formula & space group & method & result \\
\hline
SrMgAgGe2 & I-4m2 & DFT (r2SCAN) & silver 4d occupation number per atom 9.8; normalized first moment of the occupied Ag 4d projected density of states about E$_{F}$ -5.17 eV; germanium 4s occupation number per atom 1.6; normalized first moment of the occupied Ge 4s projected density of states about E$_{F}$ -8.66 eV; germanium 4p occupation number per atom 3.7; normalized first moment of the occupied Ge 4p projected density of states about E$_{F}$ -2.53 eV \\
AuF$_{6}$Pd$_{2}$ & C2/m, no. 12 & r2SCAN+rVV10 & palladium 4d occupation number per atom 8.4; occupied Pd 4d band center relative to the valence band maximum -1.93 eV; gold 5d occupation number per atom 9.2; occupied Au 5d band center relative to the valence band maximum -3.20 eV; fluorine 2p occupation number per atom 5.6; occupied F 2p band center relative to the valence band maximum -5.14 eV \\
C$_{10}$H$_{13}$NO$_{2}$S & P$\bar{1}$, no. 2 & r2SCAN+rVV10 & carbon 2p occupation number per atom 3.0; occupied C 2p band center relative to the valence band maximum -4.09 eV; hydrogen 1s occupation number per atom 0.7; occupied H 1s band center relative to the valence band maximum -5.15 eV; oxygen 2p occupation number per atom 4.8; occupied O 2p band center relative to the valence band maximum -3.21 eV \\
CsCuGd$_{2}$S$_{4}$ & Cmcm, no. 63 & r2SCAN+rVV10 & cesium 5p occupation number per atom 6.0; occupied Cs 5p band center relative to the valence band maximum -8.04 eV; gadolinium 5d occupation number per atom 1.8; gadolinium 4f occupation number per atom 7.1; occupied Gd 4f band center relative to the valence band maximum -4.94 eV; copper 3d occupation number per atom 9.7 \\
BaRh$_{9}$Y$_{2}$ & R$\bar{3}$m, no. 166 & DFT (r2SCAN) & barium 5p occupation number per atom 5.9; normalized first moment of the occupied Ba 5p projected density of states about E$_{F}$ -12.65 eV; yttrium 4d occupation number per atom 1.9; normalized first moment of the occupied Y 4d projected density of states about E$_{F}$ -2.30 eV; rhodium 4d occupation number per atom 8.3; normalized first moment of the occupied Rh 4d projected density of states about E$_{F}$ -2.40 eV \\
Ni5Pd7 & C2/m & DFT (r2SCAN) & nickel 3d occupation number per atom 8.7; normalized first moment of the occupied Ni 3d projected density of states about E$_{F}$ -2.26 eV; palladium 4d occupation number per atom 9.3; normalized first moment of the occupied Pd 4d projected density of states about E$_{F}$ -3.02 eV \\
Al$_{2}$Ni$_{5}$Si & Pbam, no. 55 & DFT (r2SCAN) & nickel 3d occupation number per atom 8.9; normalized first moment of the occupied Ni 3d projected density of states about E$_{F}$ -2.38 eV; aluminum 3p occupation number per atom 2.4; normalized first moment of the occupied Al 3p projected density of states about E$_{F}$ -4.66 eV; silicon 3p occupation number per atom 3.0; normalized first moment of the occupied Si 3p projected density of states about E$_{F}$ -5.12 eV \\
C$_{15}$H$_{14}$O$_{5}$S & P$\bar{1}$, no. 2 & r2SCAN+rVV10 & sulfur 3p occupation number per atom 1.4; occupied S 3p band center relative to the valence band maximum -7.50 eV \\